Simulation summary

W on Ga's site with added H near the interface of amorphous HfO2 on amorphous InGaZnO4, 2.8 Å into the amorphous InGaZnO4 from interface 1 | DFT-r2SCAN (remark: one site in one model; includes a wider rearrangement of the stack; an unsure charge correction; not checked against measurements) | binding energy with respect to atomic H (positive = exothermic binding) at E_F = E_V of amorphous InGaZnO4 5.35 eV | H binding energy with E_F at midgap of a-InGaZnO4 (free-atom reference, positive = bound) 4.59 eV | E_b(H) at E_F = E_C of a-InGaZnO4 (vs. free H atom, E_b > 0 means bound) 3.84 eV
gas-phase reaction SiBr2 → SiBr + Br | CCSD(T)//PBE0-D3(BJ) | ΔH_298K of reaction 354.9 kJ/mol